DFT results

Formula, Space group, System, Theory, Result
Zr4N3, Cmmm, -1.2% biaxial strain in the (001) plane, DFT (r2SCAN), maximum first-shell bond length around nitrogen 2.296 angstrom; strain along the (001) plane normal 0.894 %
C14H16Cl2N2O6, #2, under 8 GPa, r2SCAN+D3(BJ), maximum first-shell bond length around nitrogen 1.015 angstrom; ΔV/V -21.98 %
C2H12Ga2N2, #14, under 1 GPa, HSE06+D3, maximum first-shell bond length around nitrogen 1.020 angstrom; ΔV/V -7.925 %
CH8N4O4Te, #2, under biaxial strain of +1% in the (100) plane, r2SCAN+D3(BJ), maximum first-shell bond length around nitrogen 1.069 angstrom; strain along the (100) plane normal -0.604 %
nitrogen, #15, under 4 GPa, HSE06+D3, maximum first-shell bond length around nitrogen 1.101 angstrom; ΔV/V -29.38 %
C16H8N2, #2, -, HSE06+D3, maximum first-shell bond length around nitrogen 1.157 angstrom
C10H14MgN4O8, #2, under 2 GPa, HSE06+D3, maximum first-shell bond length around nitrogen 1.325 angstrom; ΔV/V -8.241 %
C2H8ClN5O, #2, -4.5% axial strain in the [001] direction, r2SCAN+D3(BJ), maximum first-shell bond length around nitrogen 1.389 angstrom; strain averaged over the two transverse directions 2.654 %